{"compound": "alpha-quartz SiO2", "space_group": "P3221", "system": "Ge on Si's site next to a vacancy of Si, charge 0, atom: Ge with 4 O at 1.72 to 1.81 Å, part of the defect", "method": "HSE06 ΔSCF on r²SCAN geometries", "remark": "such values missed their lab check", "Ge 2p BE shift referenced to the germanium-on-silicon defect with charge 0 [eV]": 0.34}
{"compound": "gas-phase dissociative ionization e⁻ + InMe(acac) → In(acac) + CH3⁺ + 2 e⁻", "system": "acac: acetylacetonato", "method": "r²SCAN-D4//ωB97X-D3(BJ)", "remark": "not checked against measurements", "thermodynamic threshold energy at 0 K [eV]": 10.85}